Computed values

When an O atom (bonded to 1 Ga and 2 Zn; to 1 In, 1 Ga and 1 Zn without the defect; 3.14 Å from the defect) at interstitial H (charge -1; as a hydroxyl; nearest metals Zn at 2.4 Å, Zn at 2.5 Å, Zn at 2.6 Å, In at 3.1 Å and Ga at 3.3 Å) in a-InGaZnO4 at a low density of 5.24 g/cm³ is calculated with HSE06 on r²SCAN geometries (remark: such values missed their lab check; a learned potential made the glass; metals trap two of the electrons, and in HSE06 such forms are almost never as stable as charge +1; includes a lasting rearrangement of the glass), the ¹⁷O quadrupole coupling constant (C_Q) is 5.69 MHz.
We ran PBEsol on HSE06 geometries on a H–vacancy defect pair (H(i)–V(Si)) in diamond cubic Si (Fd-3m, cubic) (charge -1, spin 1, about C3v symmetry, nucleus: Si with 4 Si at 2.36 to 2.37 Å, 3.98 Å from the atom with the most spin, mean of 6 alike) (remark: the ground state is unsure) and found that its spin-up minus spin-down electron count in the atom's Voronoi cell is 0.031 electrons.
We ran r²SCAN-D4//ωB97X-D3(BJ) on electron-induced heterolytic cleavage of gas-phase OsBr into the Os cation and the Br anion (remark: not checked against measurements; includes a large, rough spin-orbit shift) and found that its thermochemical reaction threshold ΔE(0 K) is 8.31 eV.
When N on O's site in amorphous In-Ga oxide (In:Ga = 1:5) (at an O site originally bonded to Ga at 1.85 Å, Ga at 1.86 Å, In at 2.18 Å) is calculated with HSE06 (relaxed in HSE06) (remark: a learned potential made the glass; not checked against measurements, and a related check on crystals missed; one site in one model), the incorporation energy of ½N2 into the O vacancy (initial charge 0, final charge -1, Fermi energy at the CBM, negative if exothermic) is 0.22 eV and the incorporation energy of ½N2 into the O vacancy (initial charge +2, final charge -1, Fermi energy at the CBM, negative if exothermic) is -1.61 eV.
We ran r2SCAN on (22-43)/(22-43) symmetric tilt interface with common [1-100] axis between two grains of hcp Ti (remark: not checked against measurements; r2SCAN puts another bulk phase lower; the boundary is a wide layer) and found that its work of separation from the relaxed surface energies of the pristine crystal is 3.61 J/m2.
We ran r²SCAN+rVV10 on ZrO2 in the polar orthorhombic Pca2_1 structure with La replacing 12.5% and Si replacing 6.25% of the cations, charge-balanced by vacancies on 3.12% of the O sites (stress-free, one quasi-random Zr26La4Si2O62 cell) (remark: the polar phase is strongly distorted) and found that its average effective coordination number of La is 7.0, its average bond length l_av of La is 2.428 Å, its average effective coordination number of Zr is 6.2, its average bond length l_av of Zr is 2.130 Å, its average effective coordination number of Si is 4.0 and its average bond length l_av of Si is 1.660 Å.
When atomic H adsorbed on α-cristobalite SiO2(101) with 2.4 OSiMe3 and 2.4 OH per nm² (coverage 0.61 per nm²) is calculated with RPBE-D3//r²SCAN+rVV10 (remark: not checked against measurements; one of several forms of this termination; at best metastable, as a reacted form is lower in r2SCAN+rVV10), the electronic adsorption energy ΔE_ads, exothermic negative is -0.05 eV and the adsorption energy referenced to half a gas-phase H2 molecule is 2.23 eV.
We ran ωB97X-D3(BJ) on gaseous SiMe2(NCO)⁺ (singlet, cation of: (isocyanato)dimethylsilicon) and found that its Hirshfeld charge of the silicon atom is 0.75 e, its charge per CH3 ligand (Hirshfeld) is 0.12 e and its Hirshfeld charge on the isocyanato ligand is 0.02 e.
When a surface O atom (bonded to H, and to S of the adsorbate; accepting an H bond from O, donating an H bond to O; 0.1 Å below the adsorbate-free surface's top heavy atom) beside reacted atomic S (turned into HOS (with OH from the slab, on Al)) on Al2O3 (amorphous, 7.2 surface OH per nm²) (coverage 0.90 per nm²) is calculated with r²SCAN ΔSCF on r²SCAN+rVV10 geometries (remark: its lab check passed, but had no case like this; one small patch, and a learned potential made the glass; the surface is metastable, as it has a lower form; other products may be lower), the O 1s core-level binding energy (CLBE, from the surface's pre-adsorption vacuum level, aligned to one measured peak) is 537.73 eV, the O 1s relative binding energy (substrate line set to zero) is 1.70 eV, the initial-state part of BE(O 1s) − BE(substrate O 1s) is 1.37 eV and the relaxation contribution to the O 1s chemical shift with respect to the substrate peak is 0.33 eV.
When Ti in place of one Si atom in the top plane of the Ru/Si-terminated CsCl-type RuSi(110) surface is calculated with BEEF-vdW on rescaled rev-vdW-DF2 geometries (remark: the same calculation in rev-vdW-DF2 missed its lab check on pure metals), the substitution energy of Ti for Si relative to bulk Ti and bulk Si is -0.41 eV and the energy of the impurity at this site relative to the same kind of site 4.2 Å deep (negative means more stable here) is 0.50 eV.
When the gas-phase dissociative electron attachment e⁻ + AlCl(NCO) → AlCl + NCO⁻ is calculated with B2GP-PLYP-D3(BJ)//ωB97X-D3(BJ) (remark: not checked against measurements), the thermochemical reaction threshold ΔE(0 K) is -0.30 eV.
When CH3C(O)CHC(CH2)O adsorbed on Al3Sc(111) exposing both Al and Sc atoms is calculated with rev-vdW-DF2 (remark: this method missed its lab check), the formation energy referenced to gas-phase CH4, H2O and H2 is 3.27 eV.
We ran transition-state theory on optB88-vdW//r²SCAN+rVV10 on the reaction [C4H9S]* + HfCl4 → Cl* + [C4H9S]HfCl3 at a full inhibitor layer of butanethiol (bound by BuSH + OH* → C4H9S* + H2O; 5.7 per nm²) on wurtzite CoO(0001) with 5.7 bridging OH per nm² (a model of cobalt's native oxide) (1.40 nm² cell, gas at 10 Pa) (remark: not checked against measurements; from a constrained structure, not a true saddle; the final products' energy is unknown; this method nearly closes the oxide's gap; with estimated vibrations) and found that its common logarithm of the net per-site reaction rate in s⁻¹ at 150 °C, competition from other reactions ignored is -36.6, its common logarithm of the net per-site reaction rate in s⁻¹ at 250 °C, competition from other reactions ignored is -29.8 and its common logarithm of the net per-site reaction rate in s⁻¹ at 350 °C, competition from other reactions ignored is -25.2.
We ran r²SCAN+rVV10 on an unsupported 8-cation-layer (101) slab cleaved from ferroelectric o-Hf0.5Zr0.5O2 (Pca21) (polar axis c, Hf and Zr in alternate planes, in-plane lattice relaxed, with areas as cut, with 1 × (OH⁻ added on the positive face and H⁺ added on the negative face) per 37 Å² cell) (remark: not checked against measurements) and found that its CN_eff (cation layer 7 from the polarization's positive face) is 6.3 and its CN_eff (cation layer 8 from the polarization's positive face) is 5.2.
When Ba on Zr's site in ZrO2 (P42/nmc) is calculated with HSE06 (remark: the host's gap may be too narrow), the ε(0/2-) − E_v is 1.84 eV and the E_c − ε(0/2-) is 3.90 eV.
When thermal ALD of Ir on Ir(111) from Ir(CH2CHCH2)3, then H2 (doses: 10 Pa for 2 s then 100 Pa for 10 s, with 5 s purges) is calculated with a mean-field microkinetic model on rev-vdW-DF2 (worse than guessing on published processes) (remark: this model missed its lab check; the precursor already loosens a ligand as it lands; the model has no sink for the precursor's carbon, so any that stays limits growth; self-limited growth, with solid C favoured), the net Ir gain per ALD cycle at a substrate temperature of 100 °C is 0.38 atoms/nm², the net Ir gain per ALD cycle at a substrate temperature of 200 °C is 0.96 atoms/nm² and the net Ir gain per ALD cycle at a substrate temperature of 300 °C is 1.1 atoms/nm².
When the reaction Sb (second layer) + Si (top layer) → Sb (top layer) + Si (second layer) (direct exchange between the top two layers; the two bonded atoms swap places directly, with no adatom or vacancy to help) on clean Si(001)-2×1, strained by +1.5% in its plane (2.44 nm² cell) is calculated with r²SCAN+rVV10 (remark: not checked against measurements; a bare dimer is flat rather than buckled in some state; its electronic state is in doubt; on this stretched face a flat dimer may be lower), the activation barrier is 1.02 eV.
We ran r²SCAN+rVV10//rev-vdW-DF2 on the dissociation of adsorbed CH2NH into adsorbed CHNH and H on the Si/Ti-terminated Ti5Si3(0001) surface (remark: not checked against measurements; run without spin, with rev-vdW-DF2's change with spin added; the program warned about an electronic state) and found that its ΔE of reaction with adsorbates at infinite separation is -1.61 eV.
When the reaction O-H* + MoCl5 → O-MoCl4* + HCl on Cu2O(100) with 5.6 bridging OH per nm² (a model of copper's native oxide) (1.43 nm² cell, gas at 10 Pa) is calculated with transition-state theory on rev-vdW-DF2//r²SCAN+rVV10 (remark: this method missed its lab check on sticking probabilities; a lower path may exist; an electron probably moves on adsorption; includes a rearrangement of the surface), the common logarithm of the net per-site reaction rate in s⁻¹ at 150 °C, competition from other reactions ignored is 4.2, the common logarithm of the net per-site reaction rate in s⁻¹ at 250 °C, competition from other reactions ignored is 4.1, the common logarithm of the net per-site reaction rate in s⁻¹ at 350 °C, competition from other reactions ignored is 4.1 and the common logarithm of the net per-site reaction rate in s⁻¹ at 450 °C, competition from other reactions ignored is 4.1.
When a N vacancy (V(N)) in WC-type TaN is calculated with RPBE (remark: not checked against measurements), the lowest principal elastic dipole moment (positive sign: defect expands the lattice) is -1.4 eV, the intermediate principal elastic dipole component (sign convention: positive = expansive) is -1.4 eV and the maximum eigenvalue of the elastic dipole tensor P_ij (positive = expansive) is 2.3 eV.
We ran LAK on r²SCAN geometries on heavily doped β-Ga2O3 (C2/m) in which Hf occupies 2.5% of the Ga positions (N_Hf = 9.5×10²⁰ cm⁻³) (periodic array of neutral dopants, site beside 6 O, at the undoped r2SCAN lattice, no spin-orbit coupling) (remark: the same calculation in HSE06 missed its lab check) and found that its m*_opt along a (rigid-band model of the undoped host at the same electron density) is 0.436 m_0, its Drude optical mass parallel to b for the undoped host bands rigidly filled with the same number of conduction electrons is 0.425 m_0 and its electron optical effective mass perpendicular to both a and b from the rigid bands of the pristine host at equal carrier density is 0.419 m_0.
When the reaction H2* → 2 H* on Al-terminated RuAl(100) precovered with 7.4 Al per nm² (1.07 nm² cell) is calculated with rev-vdW-DF2, the TS bond distance of the cleaving H–H bond is 0.96 Å, the ν_imag of the transition state (magnitude, slab frozen) is 681 cm^-1, the net Bader charge of the adsorbate at the transition state is -0.64 e and the E_ZPE(TS) − E_ZPE(IS) is -0.06 eV.
We ran HSE06 on r²SCAN geometries on an O atom (bonded to 3 In and 1 Zn; 2.78 Å from the defect) at an O vacancy (charge 0; the missing O was bonded to 2 In and 1 Ga; nearest metals Ga at 1.6 Å, In at 1.8 Å, In at 1.9 Å, In at 3.1 Å and Ga at 3.3 Å) in a-In–Ga–Zn–O with cation ratio In:Ga:Zn = 4:2:3 (remark: such values missed their lab check; a learned potential made the glass) and found that its ¹⁷O quadrupole coupling constant (C_Q) is -2.52 MHz.
When an O atom (bonded to 1 Ga and 2 Zn at 1.80 to 1.89 Å) in a-In–Ga–Zn–O with cation ratio In:Ga:Zn = 1:1:2 (defect-free, quenched sample 3) is calculated with LAK on r²SCAN geometries (remark: such values missed their lab check; a learned potential made the glass), the ¹⁷O quadrupole coupling constant (C_Q) is 4.51 MHz.